DFT results

Formula & Symmetry & Case & Method & Strain perpendicular to the (0001) plane [%] \\
\hline
ditungsten nitride & P$\bar{3}$1m & +2% (0001) biaxial strain & DFT (PBE) & -2.426 \\
hcp ruthenium metal & - & +1% (0001) biaxial strain & DFT (PBEsol) & -0.571 \\
Zn$_{3}$CdS$_{4}$ & P3m1 & -1% (0001) biaxial strain & DFT (PBEsol) & 0.692 \\
YAlO3 & R-3c & -2% biaxial strain in the (0001) plane & DFT (PBE) & 1.012 \\
Sn$_{4}$SSe$_{5}$Te$_{2}$ & P3m1 & +2% (0001) biaxial strain & PBE+D3(BJ) & -2.329 \\
YInScN$_{3}$ & P$\bar{3}$m1 & +0.75% (0001) biaxial strain & DFT (PBE) & -0.373 \\
Cd2HgS2Se & P3m1 & +1.6% biaxial strain in the (0001) plane & DFT (PBE) & -1.341 \\
PtRh$_{5}$B$_{6}$ & R32 & -0.5% (0001) biaxial strain & DFT (PBEsol) & 0.792 \\
LiC6 & P6/mmm & -1.5% biaxial strain in the (0001) plane & DFT (PBEsol) & 0.144 \\
ZrMoSe3Te & P3m1 & -2.4% biaxial strain in the (0001) plane & r²SCAN+rVV10 & 1.343 \\
VC & P-6m2 & -1% biaxial strain in the (0001) plane & DFT (PBEsol) & 0.508 \\
MgCdS$_{2}$ & R3m & +1% (0001) biaxial strain & DFT (PBE) & -0.792 \\
Pb$_{2}$BiLiO$_{6}$ & R3 & -1.5% (0001) biaxial strain & DFT (PBEsol) & 1.376 \\
Hg2Zn5S6Te & R3m & -1% biaxial strain in the (0001) plane & DFT (PBEsol) & 0.797 \\
Li2CdZnP2 & R3m & -2% biaxial strain in the (0001) plane & DFT (PBEsol) & 0.977 \\
Ga5Al3Se8 & P3m1 & +1% biaxial strain in the (0001) plane & r²SCAN+D3(BJ) & -0.556 \\
ilmenite-type manganese metastannate & - & +3% (0001) biaxial strain & DFT (PBEsol) & -3.231 \\
Mo$_{2}$SeTe$_{3}$ & P3m1 & +0.75% (0001) biaxial strain & PBE+D3(BJ) & -0.336 \\
TiAs & P63/mmc & -2% biaxial strain in the (0001) plane & DFT (PBE) & 1.898 \\
MoWSe$_{2}$Te$_{2}$ & P$\bar{6}$m2 & +0.5% (0001) biaxial strain & rev-vdW-DF2 & -0.246 \\
27R-silicon carbide & - & +0.5% (0001) biaxial strain & DFT (PBEsol) & -0.104 \\
Ga$_{2}$TeSe & P6$_{3}$mc & -3% (0001) biaxial strain & PBE+D3(BJ) & 1.563 \\
hcp elemental silver & - & -2% (0001) biaxial strain & DFT-LDA & 1.791 \\
Cd$_{2}$SSe & P3m1 & -4.5% (0001) biaxial strain & DFT (PBEsol) & 4.151 \\